Simulation summary

According to r2SCAN, the Cu_Mo–F_Mo pair (with F off-center) in Mo (space group Im-3m, No. 229) (separated by 2.38 Å, their lattice sites by 3.15 Å, no host atom adjacent to both, 4 Mo around F, 108-site supercell) (remark: this method missed its lab check on indium's pairs in Cu and Ag; may include binding to the vacancy beside F; the interaction reaches far, so further shells and periodic images may matter) has an E_b (positive if bound) of 0.387 eV.